crystal, system, functional, remark, result
scission of surface-bound Pt(CO)2 into surface-bound Pt(CO) and CO on Pt(111), -, harmonic transition-state theory on rev-vdW-DF2, this method missed its lab check on barriers, "log10 of the forward rate constant in s⁻¹ (200 °C) 11.1; log10 of the forward rate constant in s⁻¹ (300 °C) 11.4; log10 of the forward rate constant in s⁻¹ (400 °C) 11.6; log10 of the backward rate constant in s⁻¹ (300 °C, per site at unit coverages) 9.9"
reaction Rh(cod)(Cp)* → Rh(cyclo[CCH2CH2CHCHCH2CH2CH])(Cp)* + H* on Rh(211) precovered with 7.9 O per nm², "1.78 nm² cell, cod: 1,5-cyclooctadiene", harmonic transition-state theory on r2SCAN+rVV10//rev-vdW-DF2, "the same calculation in rev-vdW-DF2 missed its lab check on clean surfaces' barriers; the surface itself rearranges; the layer rearranges into a higher form than its reference, and a lower one may exist; an adsorbate's ring lies on the surface, and has nearly left its metal; the barrier may be too high, as the path starts above the reactants' lowest state; the slab's lower magnetic state isn't used; may be too fast, as any rise to the separated fragments isn't counted", log10 of the forward rate constant in s⁻¹ (200 °C) 4.0; log10 of the forward rate constant in s⁻¹ (300 °C) 5.7; log10 of the forward rate constant in s⁻¹ (400 °C) 6.8
Ru(CO)5_ads → Ru(CO)4_ads + CO_ads on the Ru(0001) slab (areal density of preadsorbed CO = 7.5 nm⁻²), simulation cell of 1.59 nm² in the surface plane, harmonic transition-state theory on optB88-vdW//rev-vdW-DF2, "the same calculation in rev-vdW-DF2 missed its lab check on clean surfaces' barriers; a ligand is bound by another atom than usual; an adsorbed state may be short-lived; the saddle has no imaginary mode on a rigid slab; may be too fast, as any rise to the separated fragments isn't counted", log10 of the forward rate constant in s⁻¹ (200 °C) 10.3; log10 of the forward rate constant in s⁻¹ (300 °C) 11.0; log10 of the forward rate constant in s⁻¹ (400 °C) 11.4
dissociation of adsorbed cyclo[CCCCHCHCH] into cyclo[CCCCCHCH]* and H* on Si/Ti-terminated Ti5Si3(0001), -, harmonic transition-state theory on RPBE//rev-vdW-DF2, the program warned about an electronic state, "log10 of the forward rate constant in s⁻¹ (200 °C) -10.4; log10 of the forward rate constant in s⁻¹ (300 °C) -6.2; log10 of the forward rate constant in s⁻¹ (400 °C) -3.2; log10 of the backward rate constant in s⁻¹ (300 °C, per site at unit coverages) -3.5"
reaction Si3H8* → SiH3SiH2* + SiH3* on Ni/Si-terminated NiSi(111) precovered with 1.9 Me-amd per nm², "1.54 nm² cell, Me-amd: N,N'-dimethylacetamidinate", harmonic transition-state theory on optB88-vdW//rev-vdW-DF2, "the same calculation in rev-vdW-DF2 missed its lab check on clean surfaces' barriers; the layer rearranges into a higher form than its reference, and a lower one may exist; an adsorbed state may be short-lived; it may split as it lands; the search may have missed a lower arrangement of the layer; the barrier may be far too high, as the top wasn't joined to the reactant; no saddle, as the path falls straight to the products", log10 of the forward rate constant in s⁻¹ (200 °C) 5.8; log10 of the forward rate constant in s⁻¹ (300 °C) 6.8; log10 of the forward rate constant in s⁻¹ (400 °C) 7.5
the reaction Mo(PhEt)2* → Mo(PhEt)* + PhEt* on Mo(321) precovered with 5.4 CO per nm², "1.67 nm² cell, PhEt: ethylbenzene", harmonic transition-state theory on r2SCAN+rVV10//rev-vdW-DF2, "the same calculation in rev-vdW-DF2 missed its lab check on clean surfaces' barriers; an adsorbate's ring lies on the surface, and has nearly left its metal; may be too fast, as any rise to the separated fragments isn't counted", log10 of the forward rate constant in s⁻¹ (200 °C) 7.1; log10 of the forward rate constant in s⁻¹ (300 °C) 8.1; log10 of the forward rate constant in s⁻¹ (400 °C) 8.8
splitting of adsorbed Ti(CH3)Cl3 into adsorbed Ti(CH3)Cl2 and one chlorine adatom on Al-terminated Al3Ti(110) with aluminum predeposited at an areal density of 17.1 atoms/nm², simulation cell of 1.4 nm² in the surface plane, harmonic transition-state theory on optB88-vdW//rev-vdW-DF2, "the same calculation in rev-vdW-DF2 missed its lab check on clean surfaces' barriers; DFT didn't follow the whole path; may be too fast, as any rise to the separated fragments isn't counted", log10 of the forward rate constant in s⁻¹ (200 °C) 10.5; log10 of the forward rate constant in s⁻¹ (300 °C) 10.7; log10 of the forward rate constant in s⁻¹ (400 °C) 10.9; log10 of the reaction probability per collision from the gas (300 °C) -0.5
SiH2I2* dissociation to SiHI2* + H* on the (110) face of Si-terminated Mo3Si carrying 3.0 CO per nm², simulation cell of 1.35 nm² in the surface plane, harmonic transition-state theory on optB88-vdW//rev-vdW-DF2, the same calculation in rev-vdW-DF2 missed its lab check on clean surfaces' barriers; it may split as it lands, log10 of the forward rate constant in s⁻¹ (200 °C) 12.3; log10 of the forward rate constant in s⁻¹ (300 °C) 12.5; log10 of the forward rate constant in s⁻¹ (400 °C) 12.6
"H-transfer step from adsorbed CH3CHCHC to the Ir(100) surface, CH3CHCHC* → CH2CHCHC* + H*", -, harmonic transition-state theory on optB88-vdW//rev-vdW-DF2, the same calculation in rev-vdW-DF2 missed its lab check on barriers, "log10 of the forward rate constant in s⁻¹ (200 °C) 6.9; log10 of the forward rate constant in s⁻¹ (300 °C) 7.9; log10 of the forward rate constant in s⁻¹ (400 °C) 8.6; log10 of the backward rate constant in s⁻¹ (300 °C, per site at unit coverages) 5.8"
the reaction CNH* → NH* + C* on Al-terminated D023-ZrAl3(110), -, harmonic transition-state theory on rev-vdW-DF2, this method missed its lab check on barriers, "log10 of the forward rate constant in s⁻¹ (200 °C) 8.0; log10 of the forward rate constant in s⁻¹ (300 °C) 8.9; log10 of the forward rate constant in s⁻¹ (400 °C) 9.6; log10 of the backward rate constant in s⁻¹ (300 °C, per site at unit coverages) -0.8"
the reaction Al(N(CH3)2)F2* → AlF2* + N(CH3)2* on Al-terminated NiAl(100), -, harmonic transition-state theory on optB88-vdW//rev-vdW-DF2, the same calculation in rev-vdW-DF2 missed its lab check on barriers, "log10 of the forward rate constant in s⁻¹ (200 °C) 5.0; log10 of the forward rate constant in s⁻¹ (300 °C) 6.6; log10 of the forward rate constant in s⁻¹ (400 °C) 7.7; log10 of the backward rate constant in s⁻¹ (300 °C, per site at unit coverages) 8.8; log10 of the reaction probability per collision from the gas (300 °C) 0.0"
the reaction AlBr2* → AlBr* + Br* on W(110), -, harmonic transition-state theory on optB88-vdW//rev-vdW-DF2, the same calculation in rev-vdW-DF2 missed its lab check on barriers; a bond is so stretched that an adsorbate may be little more than its pieces, log10 of the forward rate constant in s⁻¹ (200 °C) 12.3; log10 of the forward rate constant in s⁻¹ (300 °C) 12.3; log10 of the forward rate constant in s⁻¹ (400 °C) 12.4
Co(CH2CHCH2)(CO)3* → Co(CH2CHCH2)(CO)2* + CO* on Si-terminated CoSi2(111) with 5.4 CH3 nm⁻² preadsorbed, simulation cell of 1.49 nm² in the surface plane, harmonic transition-state theory on r2SCAN+rVV10//rev-vdW-DF2, "the same calculation in rev-vdW-DF2 missed its lab check on clean surfaces' barriers; the surface itself rearranges; only an estimate, as no saddle converged; may be too fast, as any rise to the separated fragments isn't counted", log10 of the forward rate constant in s⁻¹ (200 °C) 2.3; log10 of the forward rate constant in s⁻¹ (300 °C) 4.2; log10 of the forward rate constant in s⁻¹ (400 °C) 5.6
"H-transfer step from adsorbed CH3CH2O to the Ni(111) surface, CH3CH2O* → CH3CHO* + H*", -, harmonic transition-state theory on rev-vdW-DF2, this method missed its lab check on barriers, "log10 of the forward rate constant in s⁻¹ (200 °C) 5.6; log10 of the forward rate constant in s⁻¹ (300 °C) 7.0; log10 of the forward rate constant in s⁻¹ (400 °C) 7.9; log10 of the backward rate constant in s⁻¹ (300 °C, per site at unit coverages) 7.8"
reaction Ru(dmbd)(CO)3* → Ru(CH3C(CH2)C(CH2)CH2)(CO)3* + H* on Al-terminated RuAl(100) precovered with 6.2 CH3 per nm², "1.61 nm² cell, dmbd: 2,3-dimethylbutadiene", harmonic transition-state theory on r2SCAN+rVV10//rev-vdW-DF2, "the same calculation in rev-vdW-DF2 missed its lab check on clean surfaces' barriers; the barrier may be too high, as the path starts above the reactants' lowest state; may be too fast, as any rise to the separated fragments isn't counted", "log10 of the forward rate constant in s⁻¹ (200 °C) -9.4; log10 of the forward rate constant in s⁻¹ (300 °C) -6.1; log10 of the forward rate constant in s⁻¹ (400 °C) -3.7; log10 of the reaction probability per collision from the gas (300 °C, if the layer doesn't block it) -17.4"
Al(CH3CH(CH2)CH3)2(ads) + CuI(ads) → Al(CH3CH(CH2)CH3)2I(ads) + Cu(ads) on θ-CuAl2(101) with mixed Al/Cu termination, -, harmonic transition-state theory on optB88-vdW//rev-vdW-DF2, "the same calculation in rev-vdW-DF2 missed its lab check on barriers; only an estimate, as no saddle converged", "log10 of the forward rate constant in s⁻¹ (200 °C, per site at unit coverages) 9.2; log10 of the forward rate constant in s⁻¹ (300 °C, per site at unit coverages) 9.5; log10 of the forward rate constant in s⁻¹ (400 °C, per site at unit coverages) 9.8; log10 of the backward rate constant in s⁻¹ (300 °C, per site at unit coverages) 11.7"